Calculated properties

- bare CoSi2(111), ending in a Si-Co-Si trilayer, surface Co atom (bonded to H and 7 Si; 0.6 Å below the adsorbate-free surface's top heavy atom) beside reacted H2Se (split into HSe (on Co and Si) and H (on Co)), coverage 0.91 per nm²: PBEsol ΔSCF on r²SCAN+rVV10 geometries (remark: its lab check passed, but had no case like this; its calibration, in a metal, may not carry over; other products may be lower) Co 2p3/2 core-level binding energy relative to EF (calibrated against one experimental peak) 778.60 eV
- clean Co(0001), surface Co atom (bonded to 9 Co, and to Al of the adsorbate; level with the adsorbate-free surface's top heavy atom; one of 3 alike) beside reacted AlMe3 (split into CH3Al (on Co) and 2 × CH3 (on Co)), adsorbed at a surface density of 1.19 × 10¹⁴ per cm²: RPBE ΔSCF on r²SCAN+rVV10 geometries (remark: its lab check passed, but had no case like this; its calibration, in a metal, may not carry over; other products may be lower; about the mean of a spin-split line) Co 2p3/2 core-level binding energy relative to EF (calibrated against one experimental peak) 778.16 eV